Computed values

a-Mg0.6Al0.4O0.73N0.31 deposited on GaN
functional: dielectric-dependent PBE0
remark: a learned potential made the glass
calculated gate dielectric bandgap: 4.431 eV

a-Ta0.9Ga0.1O2.4 deposited on WSe2 monolayer
functional: dielectric-dependent PBE0
remark: a learned potential made the glass; this method failed its lab check
calculated gate dielectric bandgap: 5.656 eV

a-TiZrO4 deposited on InAlAs2
functional: dielectric-dependent PBE0
remark: a learned potential made the glass; this method failed its lab check
calculated gate dielectric bandgap: 5.036 eV

a-Si3N4 deposited on Ge
functional: dielectric-dependent PBE0
remark: a learned potential made the glass; this method failed its lab check
calculated gate dielectric bandgap: 4.655 eV

amorphous Si0.9Ba0.1O1.9 on GaN
functional: dielectric-dependent PBE0
remark: a learned potential made the glass
calculated gate dielectric bandgap: 8.278 eV

a-HfO1.71N0.19 deposited on GaSb
functional: dielectric-dependent PBE0
remark: a learned potential made the glass; this method failed its lab check
calculated gate dielectric bandgap: 5.296 eV

a-Hf0.8Nb0.2O2.1 deposited on GaN
functional: dielectric-dependent PBE0
remark: a learned potential made the glass
calculated gate dielectric bandgap: 5.551 eV

a-Hf0.6Ga0.4O1.1N0.47 deposited on 4H-SiC
functional: dielectric-dependent PBE0
remark: a learned potential made the glass
calculated gate dielectric bandgap: 4.315 eV

a-Mg0.6Zr0.4O1.4 deposited on Ga2AsP
functional: dielectric-dependent PBE0
remark: a learned potential made the glass; this method failed its lab check
calculated gate dielectric bandgap: 6.018 eV

a-B0.7Y0.3O1.5 deposited on GaN
functional: dielectric-dependent PBE0
remark: a learned potential made the glass
calculated gate dielectric bandgap: 8.101 eV

a-MgO deposited on SiGe
functional: dielectric-dependent PBE0
remark: a learned potential made the glass; this method failed its lab check
calculated gate dielectric bandgap: 5.660 eV

a-Tb2O3 deposited on 4H-SiC
functional: dielectric-dependent PBE0
remark: a learned potential made the glass; 4f levels left out
calculated gate dielectric bandgap: 5.160 eV

a-BTmO3 deposited on GaN
functional: dielectric-dependent PBE0
remark: a learned potential made the glass; 4f levels left out
calculated gate dielectric bandgap: 7.452 eV

a-Ca0.9Al0.1O0.9N0.1 deposited on GaN
functional: dielectric-dependent PBE0
remark: a learned potential made the glass
calculated gate dielectric bandgap: 3.378 eV

a-Sc0.8Ti0.2O1.6 deposited on GaN
functional: dielectric-dependent PBE0
remark: a learned potential made the glass
calculated gate dielectric bandgap: 5.537 eV

a-Sn0.8La0.2O1.9 deposited on 4H-SiC
functional: dielectric-dependent PBE0
remark: a learned potential made the glass
calculated gate dielectric bandgap: 3.601 eV

amorphous Nb0.9Ti0.1O2.45 on GaAs
functional: dielectric-dependent PBE0
remark: a learned potential made the glass; this method failed its lab check
calculated gate dielectric bandgap: 5.402 eV

a-TiO1.22N0.52 deposited on Ge
functional: dielectric-dependent PBE0
remark: a learned potential made the glass; this method failed its lab check
calculated gate dielectric bandgap: 3.086 eV

amorphous Si0.6La0.4O1.8 on 4H-SiC
functional: dielectric-dependent PBE0
remark: a learned potential made the glass
calculated gate dielectric bandgap: 7.354 eV

a-Pr0.8Be0.2O0.85N0.37 deposited on GaN
functional: dielectric-dependent PBE0
remark: a learned potential made the glass; 4f levels left out
calculated gate dielectric bandgap: 3.216 eV

a-P2O5 deposited on Ge
functional: dielectric-dependent PBE0
remark: a learned potential made the glass; this method failed its lab check
calculated gate dielectric bandgap: 8.908 eV

a-Ta0.8Si0.2O2.06N0.23 deposited on Si3Ge
functional: dielectric-dependent PBE0
remark: a learned potential made the glass; this method failed its lab check
calculated gate dielectric bandgap: 5.192 eV

a-Al0.6Nb0.4O1.9 deposited on GaAs
functional: dielectric-dependent PBE0
remark: a learned potential made the glass; this method failed its lab check
calculated gate dielectric bandgap: 6.285 eV

a-Al0.6Be0.4O1.11N0.12 deposited on 4H-SiC
functional: dielectric-dependent PBE0
remark: a learned potential made the glass
calculated gate dielectric bandgap: 6.856 eV

amorphous Nb0.7B0.3O2.2 on GaN
functional: dielectric-dependent PBE0
remark: a learned potential made the glass
calculated gate dielectric bandgap: 5.451 eV

a-Al0.9Si0.1N1.03 deposited on GaN
functional: dielectric-dependent PBE0
remark: a learned potential made the glass
calculated gate dielectric bandgap: 3.736 eV

a-La0.7Al0.3O1.5 deposited on Ge
functional: dielectric-dependent PBE0
remark: a learned potential made the glass; this method failed its lab check
calculated gate dielectric bandgap: 5.506 eV

a-Al0.8Nd0.2O1.5 deposited on GaN
functional: dielectric-dependent PBE0
remark: a learned potential made the glass; 4f levels left out
calculated gate dielectric bandgap: 6.724 eV

a-Al0.9Ga0.1O1.5 deposited on GaN
functional: dielectric-dependent PBE0
remark: a learned potential made the glass
calculated gate dielectric bandgap: 6.796 eV

a-Ti0.6Zr0.4O2 deposited on 3C-SiC
functional: dielectric-dependent PBE0
remark: a learned potential made the glass; this method failed its lab check
calculated gate dielectric bandgap: 4.968 eV

a-Y0.8Zr0.2O1.16N0.29 deposited on 4H-SiC
functional: dielectric-dependent PBE0
remark: a learned potential made the glass
calculated gate dielectric bandgap: 3.992 eV

a-B0.8La0.2O1.5 deposited on GaN
functional: dielectric-dependent PBE0
remark: a learned potential made the glass
calculated gate dielectric bandgap: 8.084 eV